DFT results

1. Al8P3As4Sb (Pm): evGW0@r2SCAN theoretical energy band gap 1.59 eV
2. orthorhombic YbWO4 (Cmmm, #65): PET-OMat-S (machine-learned potential) average volume per atom 13.1 Å^3/atom